Computed values

| Formula | Symmetry | Method | Elastic constant C11 [GPa] | Elastic constant C12 [GPa] | Elastic constant C44 [GPa] |
|---|---|---|---|---|---|
| Rh6SnY12 | Im-3, #204 | r2SCAN | 115 | 41.4 | 32.9 |